Crystal	Space group	System	Method	Remark	Result
pristine Co(0001)	-	surface Co atom (bonded to 9 Co, and to 2 Si of the adsorbate; 0.1 Å above the adsorbate-free surface's top heavy atom) beside reacted Si2Cl6 (split into Cl3Si2 (on Co) and 3 × Cl (on Co)), areal coverage of 1.19 per square nanometer	PBEsol ΔSCF on r2SCAN+rVV10 geometries	its lab check passed, but had no case like this; its calibration, in a metal, may not carry over; other products may be lower; about the mean of a spin-split line	core-level Co 2p3/2 binding energy (from the Fermi level, calibrated to one measured line) 778.36 eV
amorphous 1:3:6 indium-gallium-zinc oxide	-	H atom (neighbours Zn at 1.67 Å (which has 3 O), In at 2.32 Å (5 O); nearest O at 2.72 and 2.74 Å) at an O vacancy holding one H (charge 0; as H on metal; the missing O was bonded to 1 In, 2 Ga and 1 Zn; nearest metals Ga at 1.7 Å, Ga at 1.9 Å, Zn at 1.9 Å, In at 2.6 Å and Ga at 3.2 Å)	HSE06 on r2SCAN geometries	not checked against measurements; a learned potential made the glass; this form is never the stable one in HSE06	isotropic ¹H hyperfine coupling 217 MHz; principal ¹H hyperfine value (smallest in size) 211 MHz; principal ¹H hyperfine value (middle in size) 214 MHz; principal ¹H hyperfine value (largest in size) 226 MHz
O vacancy near the amorphous HfO₂/amorphous InGaZn₄O₇ interface	-	2.9 Å into the amorphous InGaZn4O7 from interface 2, total charge +2, reaction: H in the O vacancy + H on a nearby anion → the vacancy + H2	r2SCAN + transition-state theory with a kT/h prefactor	one path at one site in one model; the reactants have a lower arrangement; not checked against measurements	log10 of the zero-point-corrected forward rate per second (at 125 °C) 5.7; log10 of the zero-point-corrected forward rate per second (at 400 °C) 8.9
bare bixbyite In2O3(111)	-	top In atom (originally bonded to 5 O), 1.78 nm² cell	r2SCAN+rVV10	-	Bader charge of the In atom 1.91 e; length of the In atom's shortest bond to the surface 2.10 Å
gaseous CoF2	-	name: cobalt difluoride	CCSD(T)//ωB97X-D3(BJ)	not checked against measurements	vertical ionization energy 11.43 eV; adiabatic ionization energy 11.16 eV
protolytic elimination of CH₃CHCH₂ from Ir(CH₂CHCH₂)(CO)₃ + HCl to form IrCl(CO)₃ in the gas phase	-	-	transition-state theory with Eckart tunneling on ωB97M-V//ωB97X-D3(BJ)	this method missed its lab check on rates; part of the path wasn't followed, so the barrier may be higher	log10 of the reaction probability per collision (100 °C, high-pressure limit) -11.0; log10 of the reaction probability per collision (200 °C, high-pressure limit) -9.6; log10 of the reaction probability per collision (300 °C, high-pressure limit) -8.6; log10 of the reaction probability per collision (400 °C, high-pressure limit) -7.9
bare a-InGaZnO₄	-	etch step COF2(g) → COF (on 1 Ga and 1 O) + F (on 2 Zn) (COF2 breaking its C-F bond), 1.16 nm² surface cell	r2SCAN+rVV10	one patch of a glass that a learned potential made; the saddle covers only a later part of the step	computed gap of the thin slab with its surface states (at the transition state) 1.96 eV
amorphous In-Ga-Zn oxide (In:Ga:Zn = 10:1:1)	-	O atom (bonded to 2 In and 1 Ga; 2.78 Å from the defect) at an O vacancy holding one H (charge -1; as H on metal; the missing O was bonded to 3 In; nearest metals In at 2.1 Å, In at 2.1 Å, In at 3.1 Å, In at 3.6 Å and Ga at 3.7 Å)	DFT-r2SCAN	such values missed their lab check; a learned potential made the glass; it may ionize in a larger cell; metals trap two of the electrons, and in HSE06 such forms are almost never as stable as charge +1; includes a lasting rearrangement of the glass	quadrupole coupling C_Q of ¹⁷O 5.62 MHz; field-gradient asymmetry η 0.49
surface reaction Al(Me-amd)Cl(ads) → Al(Me-amd)(ads) + Cl(ads) on Al₃Sc(111) with mixed Al/Sc termination	-	Me-amd: N,N'-dimethylacetamidinate	rev-vdW-DF2	this method puts whole depositions too far uphill	reaction energy (each species adsorbed separately) 0.23 eV
amorphous 1:4:1 indium-gallium-zinc oxide	-	Ga atom (neighbours O at 1.84, 1.88, 1.99 and 2.22 Å; nearest metal Ga at 2.82 Å; 1.76 Å from the defect) at an O vacancy (charge +1; the missing O was bonded to 3 Ga; nearest metals Ga at 1.6 Å, Ga at 1.8 Å, Ga at 2.4 Å, Ga at 3.6 Å and Ga at 3.7 Å)	LAK on r2SCAN geometries	not checked against measurements; a learned potential made the glass; the isotropic part lacks core polarization; this form is never the stable one in HSE06	isotropic ⁶⁹Ga hyperfine coupling 770 MHz; principal ⁶⁹Ga hyperfine value (smallest in size) 719 MHz; principal ⁶⁹Ga hyperfine value (middle in size) 724 MHz; principal ⁶⁹Ga hyperfine value (largest in size) 868 MHz
amorphous gallium zinc oxide with an atomic Ga:Zn ratio of 1:2	-	Ga atom (bonded to 4 O; 3.58 Å from the defect) at interstitial H (charge +1; as a hydroxyl; nearest metals Ga at 2.4 Å, Zn at 2.5 Å, Zn at 2.6 Å, Ga at 2.8 Å and Zn at 3.1 Å)	HSE06 on r2SCAN geometries	such values missed their lab check; a learned potential made the glass	quadrupole coupling C_Q of ⁷¹Ga -11.1 MHz
RuAl	Pm-3m	(4 4 -1) surface, unreconstructed, vicinal to (110), second lowest-energy edge termination in PBEsol at midway chemical potentials, whose least coordinated atom is Ru with 7 neighbours, with 0.5 fewer Al atoms per period than the crystal and its terraces would have	r2SCAN+rVV10 on rescaled PBEsol geometries	not checked against measurements; run without spin, though a magnetic state lies lower	surface energy (chemical potentials midway between the pure elements' limits) 3.2 J/m2